Simulation summary

CdIn2SiO6 (R3) was studied in DFT (PBEsol), where its CBM effective mass equals 0.20 m₀.
rhombohedral ordered Cs1.5Li1.5As (R-3m, rhombohedral) was studied in DFT-LDA, where its CBM effective mass equals 0.19 m₀.
tetragonal GaCu2BTe4 (I-4, tetragonal) was studied in DFT (PBEsol) (remark: doubtful), where its CBM effective mass equals 0.38 m₀.
AuCuIn2Te4 (I-4) was studied in hybrid DFT (HSE06), where its CBM effective mass equals 0.05 m₀.
Within r2SCAN-L, monoclinic Al4InAsPSb3 (Cm, monoclinic) (remark: doubtful) is found to have a CBM effective mass of 0.25 m₀.
Within r2SCAN+D3(BJ)-ATM, monoclinic Al2InSc2N5 (C2/m, monoclinic) is found to have a CBM effective mass of 0.58 m₀.
Within DFT-LDA, tetragonal InCuSiTe4 (I-4, tetragonal) is found to have a CBM effective mass of 0.45 m₀.
monoclinic CuAuCs4As2 (C2/m, monoclinic) was studied in EV93, where its CBM effective mass equals 0.44 m₀.
La2OSe2 (Ibam) was studied in r2SCAN+D3(BJ)-ATM, where its CBM effective mass equals 0.43 m₀.
rhombohedral AgBa2NaBr6 (R3, rhombohedral) was studied in DFT (r2SCAN), where its CBM effective mass equals 0.38 m₀.
Within HISS, monoclinic Ca2Sr2SiGeO8 (C2, monoclinic) is found to have a CBM effective mass of 0.44 m₀.
Within DFT-LDA, cubic AlIn2LiCl6 (Fm-3m, cubic) is found to have a CBM effective mass of 0.34 m₀.
K3TaSeTe3 (R3m) was studied in DFT (r2SCAN), where its CBM effective mass equals 1.00 m₀.
MgCdZn3O5 (Imm2) was studied in HISS, where its CBM effective mass equals 0.32 m₀.
rhombohedral In4HgP4Se (R3m, rhombohedral) was studied in DFT (r2SCAN), where its CBM effective mass equals 0.06 m₀.
Within DFT (r2SCAN), triclinic Cu2SrSiS3Se (P1, triclinic) is found to have a CBM effective mass of 0.45 m₀.